DFT results

CrPt3 (Pm-3m, no. 221), at the lattice parameters of CrAu3 / GGA-PBEsol (remark: without LO-TO splitting) / highest zone-center phonon 135 cm⁻¹
VW4 (R-3m) / r2SCAN+SOC / density of states within about 0.2 eV of the Fermi level 0.388 states/eV per atom
BeCu2SnTe4 (I-4, no. 82) / r²SCAN (remark: doubtful: the gap is so narrow that the bands may be inverted) / electron effective mass 0.19 electron masses
AgHg2AlTe4 (I-42m) / GGA-PBEsol / shear modulus (Hill average) 15.66 GPa / Young's modulus (Hill average) 42.15 GPa / elastic constant C11 59.22 GPa / elastic constant C12 39.17 GPa / elastic constant C13 39.46 GPa / elastic constant C33 56.48 GPa
Sc4S (R-3m) / MS1 / formation energy -0.72 eV per atom
HfOsIrAl (F-43m, no. 216) / GGA-PBEsol / Poisson's ratio (Hill average) 0.274 / longitudinal speed of sound in a polycrystal 5.095 km/s / transverse speed of sound in a polycrystal 2.844 km/s / elastic Debye temperature 380.1 K
ordered AlP0.5Sb0.5 (Pmc2_1, no. 26), +1.2% strain applied along the [001] axis / HSE06 / calculated band gap 1.48 eV
Tl3SCl (C2/m, no. 12) / r2SCAN+rVV10 / formation energy -0.70 eV per atom
Hg3S2Se (Imm2, no. 44) / Stillinger-Weber (force field) / shear modulus (Hill average) 22.23 GPa / Young's modulus (Hill average) 59.60 GPa / Poisson's ratio (Hill average) 0.341 / longitudinal speed of sound in a polycrystal 3.411 km/s / transverse speed of sound in a polycrystal 1.677 km/s / elastic Debye temperature 189.1 K
B2 NiMn (Pm-3m, no. 221) / r²SCAN / density of states within about 0.4 eV of the Fermi level 0.496 states/eV per atom / spin polarisation near the Fermi level -37.56 % / largest spin moment on one atom 3.865 μB
Sr2MgZr3N6 (C2/m, no. 12) / GGA-PBEsol / calculated band gap 0.51 eV
MnPd5 (P-62m, no. 189) / GGA-PBEsol (remark: not the ground state) / density of states within about 0.2 eV of the Fermi level 1.328 states/eV per atom / spin polarisation near the Fermi level 20.09 % / shear modulus (Hill average) 52.46 GPa / Young's modulus (Hill average) 143.7 GPa / elastic constant C11 253.9 GPa / elastic constant C12 163.4 GPa